Simulation summary

BaPb2Sn3O9 (P4/mmm)
functional: PBEsol
remark: doubtful
hole mass (harmonic mean over directions): 1.711 m_e

marcasite ferrous disulfide, (001) plane strained biaxially by +1.5%
functional: LDA
hole mass (harmonic mean over directions): 0.742 m_e
energy relative to the unstrained cell: 6.511 meV/atom
mean in-plane stress, positive in tension: 5.697 GPa

Zn2HfSnO6 (R3), +4.5% shear strain between [0001] and [11-20]
functional: PBE
hole mass (harmonic mean over directions): 2.068 m_e
energy relative to the unstrained cell: 5.337 meV/atom
shear stress: 3.186 GPa

Sr2HfTiO6 (P4/mmm, no. 123)
functional: r²SCAN
remark: doubtful
hole mass (harmonic mean over directions): 1.237 m_e

PbGeSi4N8 (Pm, no. 6)
functional: r²SCAN
hole mass (harmonic mean over directions): 1.448 m_e

Hf2ZrTiO8 (C222, no. 21), (001) plane strained biaxially by +4.5%
functional: rev-vdW-DF2
remark: doubtful
hole mass (harmonic mean over directions): 1.879 m_e

Mg3Y2As4 (P-43m)
functional: PBEsol
hole mass (harmonic mean over directions): 0.472 m_e

Cd4P6ICl (C2, no. 5), (010) plane strained biaxially by +1.6%, remaining dimensions unchanged
functional: r²SCAN
hole mass (harmonic mean over directions): 0.557 m_e
energy relative to the unstrained cell: 3.522 meV/atom
mean in-plane stress, positive in tension: 1.686 GPa

In3Ga4AlP8 (Pm, no. 6)
functional: PBEsol
hole mass (harmonic mean over directions): 0.176 m_e

lanthanum scandium oxide (LaScO3) (P3m1, no. 156), under 16 GPa
functional: AM05
remark: doubtful
hole mass (harmonic mean over directions): 1.093 m_e

ZrSiC2 (P3m1, no. 156)
functional: RPBE
hole mass (harmonic mean over directions): 0.240 m_e

bismuth scandium oxide (BiScO3) (I4/mcm, no. 140)
functional: mBJ
hole mass (harmonic mean over directions): 0.885 m_e

LiCd5O3F5 (R3m), +1% biaxial strain in the (0001) plane, other dimensions held
functional: PBEsol
remark: doubtful
hole mass (harmonic mean over directions): 1.727 m_e

NaGe3P3 (Pmc21)
functional: LDA
hole mass (harmonic mean over directions): 0.547 m_e

CsKHCl (P4mm, no. 99), +1.2% uniaxial strain parallel to [001]
functional: LDA
remark: doubtful
hole mass (harmonic mean over directions): 1.062 m_e

Cs4BaBr6 (R-3c), +3.6% uniaxial strain along [11-20]
functional: PBEsol
remark: doubtful
hole mass (harmonic mean over directions): 1.545 m_e